Calculated properties

HSE06 gives BaSrAgP (F-43m, no. 216) (remark: doubtful) a theoretical smallest direct gap of 0.983 eV.
SCAN gives CsMnSb (P4/nmm) (on the lattice of RbMnSb) a theoretical smallest direct gap of 0.879 eV.